When the reaction Ir(EtCp)* + H* → Ir* + EtCpH* on Ir(211) (EtCpH: 1-ethylcyclopentadiene) is calculated with harmonic transition-state theory on RPBE//rev-vdW-DF2 (remark: the saddle is only one stage's, and another may be higher; DFT didn't follow the whole path), the log10 of the forward rate constant in s⁻¹ (200 °C, per site at unit coverages) is -0.8, the log10 of the forward rate constant in s⁻¹ (300 °C, per site at unit coverages) is 1.8, the log10 of the forward rate constant in s⁻¹ (400 °C, per site at unit coverages) is 3.6 and the log10 of the backward rate constant in s⁻¹ (300 °C, per site at unit coverages) is 5.1. When the reaction Ti(CH3NCH2)(N(CH3)2)2(Cp)* → Ti(N(CH3)2)2(Cp)* + CH3NCH2* on Al-terminated Al3Ti(110) is calculated with harmonic transition-state theory on optB88-vdW//rev-vdW-DF2 (remark: the same calculation in rev-vdW-DF2 missed its lab check on barriers), the log10 of the forward rate constant in s⁻¹ (200 °C) is 6.7, the log10 of the forward rate constant in s⁻¹ (300 °C) is 7.7, the log10 of the forward rate constant in s⁻¹ (400 °C) is 8.4 and the log10 of the backward rate constant in s⁻¹ (300 °C, per site at unit coverages) is -0.7. We ran harmonic transition-state theory on RPBE//rev-vdW-DF2 on the reaction Si(CH3)(N(C(CH3)(NCH(CH3)2))(CH(CH3)2))* → SiN(C(CH3)(NCH(CH3)2))(CH(CH3)2)* + CH3* on Cu(111) and found that its log10 of the forward rate constant in s⁻¹ (200 °C) is -0.5, its log10 of the forward rate constant in s⁻¹ (300 °C) is 1.8, its log10 of the forward rate constant in s⁻¹ (400 °C) is 3.4 and its log10 of the backward rate constant in s⁻¹ (300 °C, per site at unit coverages) is 6.5. We ran harmonic transition-state theory on RPBE//rev-vdW-DF2 on ZnCl<sub>2</sub>* → ZnCl* + Cl* on Ni(111) and found that its log10 of the forward rate constant in s⁻¹ (200 °C) is 11.3, its log10 of the forward rate constant in s⁻¹ (300 °C) is 11.5, its log10 of the forward rate constant in s⁻¹ (400 °C) is 11.6, its log10 of the backward rate constant in s⁻¹ (300 °C, per site at unit coverages) is 5.7 and its log10 of the reaction probability per collision from the gas (300 °C) is -0.1. When the reaction Ti(NH3)Cl3* → Ti(NH2)Cl3* + H* on N/Ti-terminated TiN(100) is calculated with harmonic transition-state theory on optB88-vdW//rev-vdW-DF2 (remark: the same calculation in rev-vdW-DF2 missed its lab check on barriers), the log10 of the forward rate constant in s⁻¹ (200 °C) is 7.8, the log10 of the forward rate constant in s⁻¹ (300 °C) is 8.5, the log10 of the forward rate constant in s⁻¹ (400 °C) is 9.1 and the log10 of the backward rate constant in s⁻¹ (300 °C, per site at unit coverages) is 1.9. When the decomposition of surface-bound SiHSiH to 2 surface-bound SiH fragments on the Mo(321) facet is calculated with harmonic transition-state theory on RPBE//rev-vdW-DF2, the log10 of the forward rate constant in s⁻¹ (200 °C) is 7.8, the log10 of the forward rate constant in s⁻¹ (300 °C) is 8.7, the log10 of the forward rate constant in s⁻¹ (400 °C) is 9.4 and the log10 of the backward rate constant in s⁻¹ (300 °C, per site at unit coverages) is 7.4. We ran harmonic transition-state theory on r2SCAN+rVV10//rev-vdW-DF2 on the reaction AlH2(Cp)* → AlH2* + (Cp)* on Al-terminated γ-TiAl(110) (remark: the same calculation in rev-vdW-DF2 missed its lab check on barriers; a bond is so stretched that an adsorbate may be little more than its pieces; the slab's lower magnetic state isn't used) and found that its log10 of the forward rate constant in s⁻¹ (200 °C) is 4.3, its log10 of the forward rate constant in s⁻¹ (300 °C) is 5.8 and its log10 of the forward rate constant in s⁻¹ (400 °C) is 6.8. When the reaction Co(acac)2* + H* → Co(acac)* + Hacac* on Si-terminated CoSi2(111) (Hacac: acetylacetone (enol), acac: acetylacetonate) is calculated with harmonic transition-state theory on r2SCAN+rVV10//rev-vdW-DF2 (remark: the same calculation in rev-vdW-DF2 missed its lab check on barriers; a lower path, on which other bonds change too, may exist; only an estimate, as no saddle converged), the log10 of the forward rate constant in s⁻¹ (200 °C, per site at unit coverages) is 4.7, the log10 of the forward rate constant in s⁻¹ (300 °C, per site at unit coverages) is 6.7, the log10 of the forward rate constant in s⁻¹ (400 °C, per site at unit coverages) is 8.1 and the log10 of the backward rate constant in s⁻¹ (300 °C, per site at unit coverages) is 6.9.